| formula | system | method | remark | Bader charge of the F atom [e] |
|---|---|---|---|---|
| F interstitial in a TiN(001)/monoclinic ZrO2(010)/TiN(001) stack containing 5.5 additional O per nm² | 2.4 Å inside the electrode from interface 1, 9.2×10¹³ per cm² | DFT-PBEsol | one site in one model; the defect moves or rebonds away from this site | -0.84 |
| F on N's site in a stack of monoclinic HfO2(010) between TiN(001) electrodes with 7.5 more O per nm² | in the electrode's outer plane at interface 1, at a site bonded to 5 Ti, 9.4×10¹³ per cm² | DFT-PBEsol | one site in one model | -0.80 |